Simulation summary

Q: What does DD-r²SCANH with spin-orbit coupling give for PdSeS (P2_12_12_1)?
A: The minimum direct energy gap less the fundamental gap with the dielectric-dependent hybrid DD-r²SCANH is 0.72 eV.

Task: estimate the DD-r²SCANH with spin-orbit coupling result for chalcopyrite cadmium silicon diarsenide (I-42d).
Answer: minimum direct energy gap less the fundamental gap with the dielectric-dependent hybrid DD-r²SCANH 0.00 eV

Q: What does DD-r²SCANH with spin-orbit coupling give for BeZn2O3 (Cmc2_1)?
A: The minimum direct energy gap less the fundamental gap with the dielectric-dependent hybrid DD-r²SCANH is 0.00 eV.

Task: estimate the DD-r²SCANH with spin-orbit coupling result for CdK2O2 (Pbcn).
Answer: minimum direct energy gap less the fundamental gap with the dielectric-dependent hybrid DD-r²SCANH 0.06 eV

Q: What does DD-r²SCANH give for SmNaS2 (R-3m) (remark: 4f levels left out)?
A: The minimum direct energy gap less the fundamental gap with the dielectric-dependent hybrid DD-r²SCANH is 0.75 eV.

Q: What does DD-r²SCANH with spin-orbit coupling give for CdAsP (Pna21)?
A: The minimum direct energy gap less the fundamental gap with the dielectric-dependent hybrid DD-r²SCANH is 0.14 eV.

Task: estimate the DD-r²SCANH with spin-orbit coupling result for sulvanite copper niobium selenide (P-43m).
Answer: minimum direct energy gap less the fundamental gap with the dielectric-dependent hybrid DD-r²SCANH 0.50 eV

Task: estimate the DD-r²SCANH with spin-orbit coupling result for ordered Hg0.25Cd0.75Se (P-43m).
Answer: minimum direct energy gap less the fundamental gap with the dielectric-dependent hybrid DD-r²SCANH 0.00 eV